Q: What does r2SCAN + spin-orbit coupling give for CB electrons in Ba3O12SrTi4 (space group I4mm, tetragonal)?
A: The Seebeck coefficient S at T = 600 K and doping concentration 1e+18 cm⁻³ is -625 uV/K, the Seebeck coefficient S at T = 600 K and doping concentration 1e+19 cm⁻³ is -427 uV/K, the Seebeck coefficient S at T = 600 K and doping concentration 1e+20 cm⁻³ is -235 uV/K and the Seebeck coefficient S at T = 600 K and doping concentration 1e+21 cm⁻³ is -71 uV/K.

Q: What does r2SCAN + spin-orbit coupling give for electrons in C12H6Li2O4 (space group P21/c)?
A: The Seebeck coefficient S at T = 600 K and doping concentration 1e+18 cm⁻³ is -750 uV/K, the Seebeck coefficient S at T = 600 K and doping concentration 1e+19 cm⁻³ is -552 uV/K, the Seebeck coefficient S at T = 600 K and doping concentration 1e+20 cm⁻³ is -353 uV/K and the Seebeck coefficient S at T = 600 K and doping concentration 1e+21 cm⁻³ is -154 uV/K.

Task: estimate the r2SCAN + spin-orbit coupling result for electrons in SiO2 (space group C2221).
Answer: Seebeck coefficient S at T = 600 K and doping concentration 1e+18 cm⁻³ -507 uV/K, Seebeck coefficient S at T = 600 K and doping concentration 1e+19 cm⁻³ -311 uV/K and Seebeck coefficient S at T = 600 K and doping concentration 1e+20 cm⁻³ -134 uV/K

Q: What does HSE06 + spin-orbit coupling give for CB electrons in Br2NbS2 (space group P-1, triclinic)?
A: The Seebeck coefficient S at T = 600 K and doping concentration 1e+18 cm⁻³ is -676 uV/K, the Seebeck coefficient S at T = 600 K and doping concentration 1e+19 cm⁻³ is -477 uV/K, the Seebeck coefficient S at T = 600 K and doping concentration 1e+20 cm⁻³ is -280 uV/K and the Seebeck coefficient S at T = 600 K and doping concentration 1e+21 cm⁻³ is -98 uV/K.

Q: What does r2SCAN + spin-orbit coupling give for CB electrons in BiCa2 (space group I4/mmm, tetragonal) (remark: The undoped crystal's own electrons and holes change the coefficient by 10 μV/K or more up to 10¹⁹ per cm³ at 300 K, up to 10²⁰ at 600 K and up to 10²⁰ at 900 K, and the second set's often at heavier doping and lower temperature too. Those values hang on the gap, and on giving electrons and holes the same relaxation time. r2SCAN usually makes a gap too narrow. HSE06 gives these bands a gap of 0.44 eV)?
A: The Seebeck coefficient S at T = 600 K and doping concentration 1e+18 cm⁻³ is -94 uV/K, the Seebeck coefficient S at T = 600 K and doping concentration 1e+19 cm⁻³ is -104 uV/K, the Seebeck coefficient S at T = 600 K and doping concentration 1e+20 cm⁻³ is -145 uV/K and the Seebeck coefficient S at T = 600 K and doping concentration 1e+21 cm⁻³ is -51 uV/K.

Task: estimate the r2SCAN + spin-orbit coupling result for CB electrons in AgAuBaGeSe4 (space group C2, monoclinic) (remark: The undoped crystal's own electrons and holes change the coefficient by 10 μV/K or more up to 10¹⁸ per cm³ at 600 K and up to 10¹⁹ at 900 K, and the second set's often at heavier doping and lower temperature too. Those values hang on the gap, and on giving electrons and holes the same relaxation time. r2SCAN usually makes a gap too narrow. HSE06 gives these bands a gap of 0.81 eV).
Answer: Seebeck coefficient S at T = 600 K and doping concentration 1e+18 cm⁻³ -244 uV/K, Seebeck coefficient S at T = 600 K and doping concentration 1e+19 cm⁻³ -312 uV/K, Seebeck coefficient S at T = 600 K and doping concentration 1e+20 cm⁻³ -146 uV/K and Seebeck coefficient S at T = 600 K and doping concentration 1e+21 cm⁻³ -74 uV/K

Task: estimate the HSE06 + spin-orbit coupling result for CB electrons in CaO4Sb2 (space group C2/m, monoclinic).
Answer: Seebeck coefficient S at T = 600 K and doping concentration 1e+18 cm⁻³ -661 uV/K, Seebeck coefficient S at T = 600 K and doping concentration 1e+19 cm⁻³ -463 uV/K, Seebeck coefficient S at T = 600 K and doping concentration 1e+20 cm⁻³ -267 uV/K and Seebeck coefficient S at T = 600 K and doping concentration 1e+21 cm⁻³ -107 uV/K

Task: estimate the HSE06 + spin-orbit coupling result for CB electrons in O3-NaO2Rh.
Answer: Seebeck coefficient S at T = 600 K and doping concentration 1e+18 cm⁻³ -728 uV/K, Seebeck coefficient S at T = 600 K and doping concentration 1e+19 cm⁻³ -529 uV/K, Seebeck coefficient S at T = 600 K and doping concentration 1e+20 cm⁻³ -333 uV/K and Seebeck coefficient S at T = 600 K and doping concentration 1e+21 cm⁻³ -154 uV/K

Q: What does HSE06 + spin-orbit coupling give for CB electrons in AgGa5Te8 (space group C2, monoclinic)?
A: The Seebeck coefficient S at T = 600 K and doping concentration 1e+18 cm⁻³ is -390 uV/K, the Seebeck coefficient S at T = 600 K and doping concentration 1e+19 cm⁻³ is -216 uV/K and the Seebeck coefficient S at T = 600 K and doping concentration 1e+20 cm⁻³ is -97 uV/K.

Q: What does HSE06 + spin-orbit coupling give for electrons in Ag2CuPTe4 (space group I-4)?
A: The Seebeck coefficient S at T = 600 K and doping concentration 1e+18 cm⁻³ is -221 uV/K, the Seebeck coefficient S at T = 600 K and doping concentration 1e+19 cm⁻³ is -331 uV/K, the Seebeck coefficient S at T = 600 K and doping concentration 1e+20 cm⁻³ is -163 uV/K and the Seebeck coefficient S at T = 600 K and doping concentration 1e+21 cm⁻³ is -67 uV/K.

Task: estimate the r2SCAN + spin-orbit coupling result for positive charge carriers (holes) in caesium dodecaborate (Cs2B12H12) (space group Fm-3, cubic) (remark: The holes are so heavy that they may hop rather than move in bands, which the calculation assumes).
Answer: Seebeck coefficient S at T = 600 K and doping concentration 1e+18 cm⁻³ 992 uV/K, Seebeck coefficient S at T = 600 K and doping concentration 1e+19 cm⁻³ 794 uV/K, Seebeck coefficient S at T = 600 K and doping concentration 1e+20 cm⁻³ 595 uV/K and Seebeck coefficient S at T = 600 K and doping concentration 1e+21 cm⁻³ 397 uV/K

Task: estimate the HSE06 + spin-orbit coupling result for positive charge carriers (holes) in Ag2S2Sr (space group P-3m1, trigonal).
Answer: Seebeck coefficient S at T = 600 K and doping concentration 1e+18 cm⁻³ 711 uV/K, Seebeck coefficient S at T = 600 K and doping concentration 1e+19 cm⁻³ 513 uV/K, Seebeck coefficient S at T = 600 K and doping concentration 1e+20 cm⁻³ 319 uV/K and Seebeck coefficient S at T = 600 K and doping concentration 1e+21 cm⁻³ 142 uV/K

Task: estimate the r2SCAN + spin-orbit coupling result for CB electrons in CdCu2Se4Si (space group I-42m, tetragonal) (remark: The undoped crystal's own electrons and holes change the coefficient by 10 μV/K or more up to 10¹⁸ per cm³ at 900 K, and the second set's often at heavier doping and lower temperature too. Those values hang on the gap, and on giving electrons and holes the same relaxation time. r2SCAN usually makes a gap too narrow. HSE06 gives these bands a gap of 1.45 eV).
Answer: Seebeck coefficient S at T = 600 K and doping concentration 1e+18 cm⁻³ -312 uV/K, Seebeck coefficient S at T = 600 K and doping concentration 1e+19 cm⁻³ -140 uV/K and Seebeck coefficient S at T = 600 K and doping concentration 1e+20 cm⁻³ -52 uV/K

Task: estimate the HSE06 + spin-orbit coupling result for CB electrons in Au2F8Sn (space group P-1, triclinic).
Answer: Seebeck coefficient S at T = 600 K and doping concentration 1e+18 cm⁻³ -804 uV/K, Seebeck coefficient S at T = 600 K and doping concentration 1e+19 cm⁻³ -606 uV/K, Seebeck coefficient S at T = 600 K and doping concentration 1e+20 cm⁻³ -407 uV/K and Seebeck coefficient S at T = 600 K and doping concentration 1e+21 cm⁻³ -204 uV/K

Task: estimate the HSE06 + spin-orbit coupling result for positive charge carriers (holes) in BiInSe3 (space group R3m, rhombohedral).
Answer: Seebeck coefficient S at T = 600 K and doping concentration 1e+18 cm⁻³ 490 uV/K, Seebeck coefficient S at T = 600 K and doping concentration 1e+19 cm⁻³ 299 uV/K, Seebeck coefficient S at T = 600 K and doping concentration 1e+20 cm⁻³ 145 uV/K and Seebeck coefficient S at T = 600 K and doping concentration 1e+21 cm⁻³ 81 uV/K

Q: What does HSE06 + spin-orbit coupling give for CB electrons in shirokshinite (F2KMg2NaO10Si4)?
A: The Seebeck coefficient S at T = 600 K and doping concentration 1e+18 cm⁻³ is -494 uV/K, the Seebeck coefficient S at T = 600 K and doping concentration 1e+19 cm⁻³ is -298 uV/K and the Seebeck coefficient S at T = 600 K and doping concentration 1e+20 cm⁻³ is -124 uV/K.

Task: estimate the HSE06 + spin-orbit coupling result for CB electrons in Bi2Ga4O9 (space group Pbam, orthorhombic).
Answer: Seebeck coefficient S at T = 600 K and doping concentration 1e+18 cm⁻³ -562 uV/K, Seebeck coefficient S at T = 600 K and doping concentration 1e+19 cm⁻³ -365 uV/K, Seebeck coefficient S at T = 600 K and doping concentration 1e+20 cm⁻³ -184 uV/K and Seebeck coefficient S at T = 600 K and doping concentration 1e+21 cm⁻³ -62 uV/K

Q: What does HSE06 + spin-orbit coupling give for positive charge carriers (holes) in Ba2CdO6U (space group Fm-3m, cubic)?
A: The Seebeck coefficient S at T = 600 K and doping concentration 1e+18 cm⁻³ is 735 uV/K, the Seebeck coefficient S at T = 600 K and doping concentration 1e+19 cm⁻³ is 537 uV/K, the Seebeck coefficient S at T = 600 K and doping concentration 1e+20 cm⁻³ is 341 uV/K and the Seebeck coefficient S at T = 600 K and doping concentration 1e+21 cm⁻³ is 159 uV/K.

Task: estimate the r2SCAN + spin-orbit coupling result for electrons in CuHg2GaSe4 (space group I-42m) (remark: The undoped crystal's own electrons and holes change the coefficient by 10 μV/K or more up to 10¹⁸ per cm³ at 300 K, up to 10¹⁹ at 600 K and up to 10¹⁹ at 900 K, and the second set's often at heavier doping and lower temperature too. Those values hang on the gap, and on giving electrons and holes the same relaxation time. r2SCAN can close a real gap).
Answer: Seebeck coefficient S at T = 600 K and doping concentration 1e+18 cm⁻³ -68 uV/K and Seebeck coefficient S at T = 600 K and doping concentration 1e+19 cm⁻³ -80 uV/K

Q: What does r2SCAN + spin-orbit coupling give for CB electrons in CuGeSe7Y3 (space group P63, hexagonal)?
A: The Seebeck coefficient S at T = 600 K and doping concentration 1e+18 cm⁻³ is -566 uV/K, the Seebeck coefficient S at T = 600 K and doping concentration 1e+19 cm⁻³ is -369 uV/K, the Seebeck coefficient S at T = 600 K and doping concentration 1e+20 cm⁻³ is -186 uV/K and the Seebeck coefficient S at T = 600 K and doping concentration 1e+21 cm⁻³ is -48 uV/K.

Q: What does r2SCAN + spin-orbit coupling give for holes in GeSiS3 (space group P21/c)?
A: The Seebeck coefficient S at T = 600 K and doping concentration 1e+18 cm⁻³ is 725 uV/K, the Seebeck coefficient S at T = 600 K and doping concentration 1e+19 cm⁻³ is 526 uV/K, the Seebeck coefficient S at T = 600 K and doping concentration 1e+20 cm⁻³ is 328 uV/K and the Seebeck coefficient S at T = 600 K and doping concentration 1e+21 cm⁻³ is 131 uV/K.

Task: estimate the r2SCAN + spin-orbit coupling result for electrons in AlAsS3 (space group C2/m).
Answer: Seebeck coefficient S at T = 600 K and doping concentration 1e+18 cm⁻³ -634 uV/K, Seebeck coefficient S at T = 600 K and doping concentration 1e+19 cm⁻³ -436 uV/K, Seebeck coefficient S at T = 600 K and doping concentration 1e+20 cm⁻³ -241 uV/K and Seebeck coefficient S at T = 600 K and doping concentration 1e+21 cm⁻³ -73 uV/K

Task: estimate the r2SCAN + spin-orbit coupling result for CB electrons in ordered In0.5Al0.5F2 (space group C2/c, monoclinic).
Answer: Seebeck coefficient S at T = 600 K and doping concentration 1e+18 cm⁻³ -682 uV/K, Seebeck coefficient S at T = 600 K and doping concentration 1e+19 cm⁻³ -484 uV/K, Seebeck coefficient S at T = 600 K and doping concentration 1e+20 cm⁻³ -285 uV/K and Seebeck coefficient S at T = 600 K and doping concentration 1e+21 cm⁻³ -98 uV/K

Task: estimate the r2SCAN + spin-orbit coupling result for positive charge carriers (holes) in As2LaP (space group Pm, monoclinic) (remark: The undoped crystal's own electrons and holes change the coefficient by 10 μV/K or more up to 10¹⁹ per cm³ at 300 K, up to 10²⁰ at 600 K and up to 10²¹ at 900 K, and the second set's often at heavier doping and lower temperature too. Those values, of which some even have their sign reversed, hang on the overlap, and on giving electrons and holes the same relaxation time. r2SCAN can close a real gap. HSE06 gives these bands no gap).
Answer: Seebeck coefficient S at T = 600 K and doping concentration 1e+18 cm⁻³ -28 uV/K, Seebeck coefficient S at T = 600 K and doping concentration 1e+19 cm⁻³ -10 uV/K, Seebeck coefficient S at T = 600 K and doping concentration 1e+20 cm⁻³ 135 uV/K and Seebeck coefficient S at T = 600 K and doping concentration 1e+21 cm⁻³ 133 uV/K